First-principles data

| compound | symmetry | case | functional | effective mass of electrons [m_e] |
|---|---|---|---|---|
| AlBN2 | Pmma | - | rev-vdW-DF2 | 0.50 |
| RbSrLaTeO₆ | #216 | at 3 GPa | PBE | 0.54 |